Q: What does PBEsol give for tetragonal NbTiO$_{4}$ (P$\bar{4}$m2, No. 115) (at the lattice parameters of AlNbO$_{4}$)?
A: The magnetic moment is 0.16 μB/atom.

Task: estimate the PBE result for tetragonal CuCaS$_{2}$ (P4/mmm, No. 123).
Answer: formation energy -1.01 eV/atom

Q: What does HSEsol give for monoclinic TiSiN$_{2}$O (Cc, No. 9)?
A: The calculated band gap is 3.77 eV.

Q: What does PBEsol give for monoclinic NiCoGeSi (P2$_{1}$/m, No. 11) (at the lattice parameters of PtNiGeSi)?
A: The density of states within about 0.2 eV of the Fermi level is 0.431 states/eV per atom.